Simulation summary

H_i near the Si$_{3}$N$_{4}$/GaN interface, both polar faces of GaN (0.0 Å into the amorphous Si3N4 from interface 2, the N face, (000-1), of GaN against Si3N4, bonded to 1 N at charge +1, bonded to 1 N at charge -1) was studied in r²SCAN (remark: one site in one model; the defect moves or rebonds away from this site; the H stays a proton, with its electrons on the stack's own atoms; the same calculation in HSE06 missed its lab check), where its energy of the +1/-1 transition level relative to the valence-band edge of GaN equals 1.42 eV.
an N vacancy in the interfacial region of pseudomorphic Al$_{0.25}$Ga$_{0.75}$N on GaN(0001) (4.2 Å deep in GaN from interface 1, the Ga-polar (0001) face of GaN in contact with Al$_{0.25}$Ga$_{0.75}$N, 4-fold Ga coordinated) was studied in HSE (remark: one site in one model; a metastable level; this method missed its lab check), where its energy of the +3/+2 transition level relative to the valence-band edge of GaN equals 0.52 eV, its (+3/+2) charge transition level below the CBM of GaN equals 2.69 eV, its energy of the +3/+2 transition level relative to the valence-band edge of Al$_{0.25}$Ga$_{0.75}$N equals 0.77 eV, its (+3/+2) charge transition level below the CBM of Al$_{0.25}$Ga$_{0.75}$N equals 2.94 eV, its energy of the +2/+1 transition level relative to the valence-band edge of GaN equals 0.42 eV and its (+2/+1) charge transition level below the CBM of GaN equals 2.79 eV.
Within HSE, near-interface O vacancy in Al$_{2}$O$_{3}$/GaN(0001) (1.1 Å inside the amorphous Al$_{2}$O$_{3}$ from interface 1, where it meets the Ga face (0001) of GaN, site with bonds to 2 Al and 1 Ga) (remark: one site in one model; includes a wider rearrangement of the stack; a lower structure may be missing; this method missed its lab check) is found to have an energy of the +2/0 transition level relative to the valence-band edge of GaN of 2.45 eV, a (+2/0) charge transition level below the CBM of GaN of 0.76 eV, an ε(+2/0) − E$_{VBM}$, a-Al$_{2}$O$_{3}$ of 2.99 eV and a CTL (+2/0) depth below the a-Al$_{2}$O$_{3}$ CBM of 2.45 eV.
a Ga DB backed by three N atoms near the interface of SiO$_{2}$ with the polar faces of GaN (0.7 Å from the SiO$_{2}$/Ga-face GaN(0001) interface (interface 1), on the GaN side) was studied in r²SCAN (remark: one site in one model; one charge is only metastable; the same calculation in HSE06 failed its lab check on Si and SiC), where its energy of the 0/-1 transition level relative to the valence-band edge of GaN equals 3.07 eV.
an interface-adjacent H interstitial at the coherent Al$_{0.5}$Ga$_{0.5}$N/GaN(0001) heterointerface (defect 5.3 Å deep in GaN from interface 1, gallium face (0001) in contact with Al$_{0.5}$Ga$_{0.5}$N, attached to 1 N when its charge is +1 and 3 Ga when it is -1) was studied in HISS (remark: one site in one model; one charge is only metastable; the same calculation in HSE06 missed its lab check), where its energy of the +1/0 transition level relative to the valence-band edge of GaN equals 4.35 eV.